1. MoRhPt(1 1 0) (I4mm, tetragonal), 9.7 Å thick layer: HSE06 theoretical E$_{g}$ 0.00 eV
2. Hf$_{2}$N$_{2}$O(0 1 0) (P2$_{1}$/m, monoclinic), 3.4 Å thick layer: HSE06 theoretical E$_{g}$ 3.30 eV
3. Y$_{2}$N(10$\bar{1}$1) (R$\bar{3}$m, rhombohedral), 8.9 Å thick layer: MS0 theoretical E$_{g}$ 0.00 eV
4. RhCo$_{2}$Al$_{4}$ (R$\bar{3}$m, rhombohedral): HSE06 theoretical E$_{g}$ 0.00 eV
5. MoSi2-type Au$_{2}$Al: HSE06 theoretical E$_{g}$ 0.00 eV [measured: Au2Al (phase not stated): band gap 0 eV (metallic, no gap)]
6. YSc$_{2}$InC (P4/mmm, tetragonal): HSE06 theoretical E$_{g}$ 0.00 eV
7. Pt3TeS4Se (R3): vdW-DF-cx theoretical E$_{g}$ 0.20 eV
8. Y$_{2}$C$_{3}$N$_{6}$ (R$\bar{3}$c, rhombohedral): revTPSS theoretical E$_{g}$ 4.14 eV
9. Cs$_{2}$SnCl$_{4}$Br$_{2}$(1 0 0) (I4/mmm, tetragonal), 11.3 Å thick layer: N12 theoretical E$_{g}$ 2.35 eV
10. BaSr$_{8}$Ca$_{4}$(1 0 0) (I4/m, tetragonal), 14.8 Å thick layer: HSE03 theoretical E$_{g}$ 0.00 eV
11. TaTiSi$_{2}$, (11$\bar{2}$0)-oriented film, t$_{film}$ ≈ 7 Å, surface ∥ parent {110}_cubic, outermost Si → Al: PBEsol theoretical E$_{g}$ 0.00 eV
12. CaPdAlSi$_{2}$(1 0 0) (I$\bar{4}$m2, tetragonal), 6.1 Å thick layer: N12 theoretical E$_{g}$ 0.00 eV
13. ScHfNi(0 0 1) (Pnma, orthorhombic), 11.4 Å thick layer: HSE06 theoretical E$_{g}$ 0.00 eV
14. CaMgYZn(1 1 0) (P4mm, tetragonal), 12.6 Å thick layer: HSE06 theoretical E$_{g}$ 0.00 eV
15. MgScZrIr (F-43m), (110) surface, 4.7 Å film: HSE06 theoretical E$_{g}$ 0.00 eV
16. SrAg$_{2}$S$_{2}$ (P$\bar{3}$m1, trigonal): LAK theoretical E$_{g}$ 1.64 eV
17. Hf$_{5}$N$_{4}$ (I4/m, tetragonal): HSE06 theoretical E$_{g}$ 0.00 eV
18. K2LiSb (Cmcm): AM05 theoretical E$_{g}$ 0.82 eV
19. Mg$_{5}$Rh$_{4}$Ga$_{2}$ (P$\bar{1}$, triclinic): r2SCAN+D3(BJ)-ATM+SOC theoretical E$_{g}$ 0.00 eV
20. SrCaSO (I4$_{1}$md, tetragonal): HSE06 theoretical E$_{g}$ 3.79 eV
21. Ti2VFe (P4/mmm), (110) surface, 8.3 Å film: HSE06 theoretical E$_{g}$ 0.00 eV
22. Ti$_{3}$VO$_{8}$(0 1 0) (Immm, orthorhombic), 9.7 Å thick layer: r2SCAN theoretical E$_{g}$ 0.15 eV
23. dimagnesium silicide(10$\bar{1}$0) (P$\bar{6}$2m, hexagonal), 12.2 Å thick layer: LDA theoretical E$_{g}$ 0.00 eV [measured: bulk Mg2Si (antifluorite, Fm-3m): band gap 0.77 eV (0 K, indirect)]
24. Y$_{6}$Rh$_{5}$Ga(0 0 1) (Immm, orthorhombic), 7.2 Å thick layer: HISS theoretical E$_{g}$ 0.00 eV
25. Cu$_{6}$Zn$_{5}$Al (Cmmm, orthorhombic): PBEsol theoretical E$_{g}$ 0.00 eV
26. ordered Cs$_{0.5}$K$_{0.5}$NaTe$_{0.75}$Se$_{0.25}$ (Pm, monoclinic): HSE06 theoretical E$_{g}$ 2.63 eV
27. Rb$_{3}$Li$_{3}$Zn$_{2}$CdS$_{6}$ (F222, orthorhombic): GW (G₀W₀@HSE06) theoretical E$_{g}$ 4.22 eV
28. La$_{6}$Ru$_{2}$Zn(0 1 0) (C2/m, monoclinic), 5.2 Å thick layer: HSE06 theoretical E$_{g}$ 0.00 eV
29. Rh$_{2}$CuAl$_{8}$ (C2/m, monoclinic): HSE06 theoretical E$_{g}$ 0.00 eV
30. V$_{8}$Au (I4/mmm, tetragonal): HSE06 theoretical E$_{g}$ 0.00 eV
31. Ti2CuAl4 (R3m), (11-20) surface, 5.6 Å film: HSE12 theoretical E$_{g}$ 0.00 eV
32. Ti$_{3}$Cu$_{4}$Si$_{2}$ (P$\bar{6}$2m, hexagonal): HISS theoretical E$_{g}$ 0.00 eV